Simulation summary

Calculations on FeSn₂ [Fmmm] with PBEsol yield a magnetization M of 0.00 μ_B/atom. With PBE+U, we obtain for MnO₂Zn [P3m1] (opposite spins on successive (101̄1) layers) (remark: doubtful: it includes the strain energy of another functional's geometry) an E − EFM (FM-initialized reference) of -10.41 meV per Mn atom. Calculations on Ba₃O₉Ti₂Zr [P4/mmm] ((001)-plane biaxial strain: -3.6%) with PBEsol yield an average electron effective mass of 0.58 m_e. Calculations on Ba2LaRuO6 [P-1] (+1% uniaxial strain along [100]) with PBEsol yield a lattice parameter a of 6.021 angstrom, a unit-cell parameter b of 5.967 angstrom, a lattice constant c of 6.048 angstrom, a density ρ of 6.621 g/cm³, a nearest-neighbor distance averaged over all atoms of 2.144 angstrom and a shortest bond length from Ru to its first coordination sphere of 1.954 angstrom.